The band of the O-H stretch of weakly hydrogen-bonded OH bonded to Si (the 3rd highest in wavenumber of 3 such; one mode per cell) at the reacting site after the step O-H* + HfI4 → O-HfI3* + HI on α-cristobalite SiO2(101) with a single-silanol density of 4.9 nm⁻² (A_cell = 1.6 nm²) was studied in DFT (PBEsol) (remark: the product may have lower forms), where its ⟨d⟩ of the stretching bonds equals 0.986 Å. Within rev-vdW-DF2, the band of the Sn-B stretch of BH2 bonded to Si and Sn (one mode per cell) at the reacting site after the step BH3(g) → BH2* + H* (at the two atoms of one dimer (bare Si and bare Sn)) on clean Si(001)-2×1 (2.4 nm² cell) (remark: the product may have lower forms) is found to have a ⟨d⟩ of the stretching bonds of 2.223 Å.